N dangling bond (backed by two Si) near the interface of SiO2 on Si3N4 (model 2), within non-crystalline Si3N4, 1.6 Å from interface no. 2
functional: HSE06
remark: one site in one model; shallow levels aren't counted
stable charge with the Fermi level at the VBM of amorphous Si3N4: 0.00 e
stable charge with the Fermi level at the CBM of amorphous Si3N4: -1 e

amorphous Ga-Zn oxide (Ga:Zn = 1:5), O atom (bonded to 1 Ga and 2 Zn; 2.92 Å from the defect) at interstitial H (charge +1; as a hydroxyl; nearest metals Zn at 2.4 Å, Ga at 2.5 Å, Zn at 2.6 Å, Ga at 2.6 Å and Zn at 2.8 Å)
functional: HSE06 on r2SCAN geometries
remark: such values missed their lab check; a learned potential made the glass
quadrupole coupling C_Q of ¹⁷O: -3.81 MHz

Si–N bond-breaking reaction of Si(NH2)(OH)2-N(SiH3)2 (a cluster representing silicon nitride) with F⁻ and NH4⁺ in water, associative reaction path, 1 M etchant as a preformed complex, 3 added explicit waters
functional: ωB97M-V/SMD//B3LYP-D4
remark: this method missed its lab check; the change with temperature is unreliable; ωB97M-V's Si-N barriers are far below those from measured etch rates
Gibbs energy barrier at 80 °C (largest rise from the reactants or any minimum reached first): 60.1 kJ/mol
log10 of the Eyring rate per bond in s⁻¹ (80 °C, 1 mol/L of preassociated etchant): 4.0

the aqueous cleavage of the Si-P bond of SiF3-PH2 (a cluster model of phosphorus-doped silicon) by HF2⁻, 3 further explicit waters, etchant at 1 mol/L, associative path
functional: ωB97M-V/SMD//B3LYP-D4
remark: this method missed its lab check
electronic energy of the fourth transition state relative to the separated reactants (Si-P breaks): -161.5 kJ/mol
electronic energy of the product complex relative to the separated reactants: -195.3 kJ/mol

CH3OH* → CH3O* + H* on Ru(0001) precovered with 2.9 CH2CHCH2/nm², lateral cell area: 1.02 nm²
functional: harmonic transition-state theory on optB88-vdW//rev-vdW-DF2
remark: the same calculation in rev-vdW-DF2 missed its lab check on clean surfaces' barriers
log10 of the forward rate constant in s⁻¹ (200 °C): 6.6
log10 of the forward rate constant in s⁻¹ (300 °C): 7.4
log10 of the forward rate constant in s⁻¹ (400 °C): 7.9
log10 of the backward rate constant in s⁻¹ (300 °C, per site at unit coverages): 2.9

V_O with added S near the a-Al2O3/a-InGaZnO4 interface, within non-crystalline Al2O3, 0.6 Å from interface no. 1
functional: TASK
remark: one site in one model; one charge is only metastable; the glass itself may hold the carrier; includes a wider rearrangement of the stack; its depth differs with its charge; the same calculation in HSE06 missed its lab check
transition level above valence band of amorphous InGaZnO4 (+5/+4): -0.51 eV

hydroxylated α-Al2O3(0001) surface with 15.3 nm⁻² of bridging OH, reaction O-H* + O-Al(NMe2)2* → (O)2Al(NMe2)* + HNMe2 (later ligand exchange; following O-H* + Al(NMe2)3 → O-Al(NMe2)2* + HNMe2; the grafted Al is bonded to one O and one OH of the surface), lateral cell size 1.37 nm²
functional: r2SCAN+rVV10
H-N distance at the transition state (a bond that the reaction forms): 1.09 Å
Al-O distance at the transition state (a bond that the reaction forms): 2.43 Å
O-H distance at the transition state (a bond that the reaction breaks): 1.51 Å
Al-N distance at the transition state (a bond that the reaction breaks): 1.96 Å

amorphous InGaZnO4 with 6.9 OH per nm², band of the O-H stretch of OH bonded to Ga (one mode per cell) at the reacting site after the step O-AlCl2* + H2O → O-AlCl(OH)* + HCl (earlier: AlCl3 monomer binds at O-H and loses Cl as HCl), 1.2 nm² cell
functional: PBEsol
remark: not checked against measurements; one small patch, and a learned potential made the glass; the product may have lower forms
infrared intensity (per cell, field normal to the surface): 12 km/mol